First-principles data

Task: estimate the LAK on r2SCAN geometries result for an O atom (bonded to 1 In and 2 Ga; 2.70 Å from the defect) at an O vacancy (charge 0; the missing O was bonded to 2 In and 1 Ga; nearest metals Ga at 1.8 Å, In at 1.8 Å, In at 2.7 Å, Ga at 2.9 Å and Zn at 3.3 Å) in amorphous InGaZnO4 of low density (5.53 g/cm³) (remark: such values missed their lab check; a learned potential made the glass).
Answer: ¹⁷O quadrupole coupling constant (C_Q) 4.83 MHz